Simulation summary

* Ti3Mn8Sn5 (100) surface (space group Pm-3m, no. 221): r2SCAN E_surf 1.1 J/m^2
* TiVN2 (010) surface (space group Pmmn, no. 59): r2SCAN E_surf 1.5 J/m^2
* SrMn2Co2Al2Sn2 (001) surface (space group P4mm, no. 99): r2SCAN E_surf 0.8 J/m^2
* cotunnite hafnium(IV) oxide (102) surface (space group Pnma, no. 62): r2SCAN E_surf 1.5 J/m^2
* ZrNbFe2Co2AlSn (100) surface (space group P-4m2, no. 115): r2SCAN+rVV10 E_surf 2.3 J/m^2
* Rb4KBaMg8Ga8(NO)F48·2H2O (010) surface (space group P1, no. 1): r2SCAN E_surf 0.7 J/m^2
* Cu3GaTe4 (101) surface (space group I-42m, no. 121): r2SCAN+rVV10 E_surf 0.6 J/m^2
* Tl2RaGeTe4 (210) surface (space group P-42_1c, no. 114): r2SCAN (remark: perhaps lowered by a distortion) E_surf 0.2 J/m^2
* Mn4Ni3Al (011) surface (space group Imm2, no. 44): r2SCAN E_surf 1.9 J/m^2
* V3Mn3RuGa (02-21) surface (space group R-3m, no. 166): r2SCAN E_surf 2.1 J/m^2
* CrMoO3 (space group R3c), (0001) surface: r2SCAN+U E_surf 1.6 J/m^2
* RbBC8 (10-11) surface (space group P-62m, no. 189): r2SCAN+rVV10 E_surf 1.3 J/m^2
* Na2ZnSnO4 (110) surface (space group I-42m, no. 121): r2SCAN (remark: may be polar) E_surf 1.4 J/m^2
* Cu2GaAl3P2Se4 (010) surface (space group C2, no. 5): r2SCAN+rVV10 E_surf 0.5 J/m^2
* diiron arsenide (111) surface (space group Amm2, no. 38): r2SCAN E_surf 0.6 J/m^2
* Fe3MoO6 (space group Ia-3), (100) surface: r2SCAN E_surf 1.1 J/m^2
* Ba2Mn2BeAs2Te2 (116) surface (space group P-4m2, no. 115): r2SCAN+rVV10 E_surf 0.7 J/m^2
* zirconium oxide sulfide (111) surface (space group P2_13, no. 198): r2SCAN+rVV10 E_surf 1.1 J/m^2
* Cu4AlTe5 (121) surface (space group I-4, no. 82): r2SCAN+rVV10 E_surf 0.5 J/m^2
* C18H16N4S2 (100) surface (space group P2_1/c, no. 14): r2SCAN+rVV10 E_surf 0.1 J/m^2
* La5Rh3Se2 (space group R-3m), (0001) surface: r2SCAN E_surf 0.8 J/m^2
* Ti2ON2 (space group P1), (11-3) surface: r2SCAN E_surf 1.2 J/m^2
* Fe3RhO6 (010) surface (space group Cm, no. 8): r2SCAN+U E_surf 1.8 J/m^2
* LiHfPtAl (111) surface (space group F-43m, no. 216): r2SCAN (remark: may be polar) E_surf 1.8 J/m^2